{"compound": "diamond cubic Si", "space_group": "Fd-3m", "system": "Y on Si's site, charge -1, Y relaxed off the site", "method": "HSE06 (partly with r2SCAN force constants) + T-matrix", "remark": "not checked against measurements; from a small supercell, whose images affect the defect strongly; rough, as an atom is too loosely held to be harmonic", "lowest resonant phonon-scattering frequency (sharp or broad, from the scattering phase shifts) [THz]": 1.1}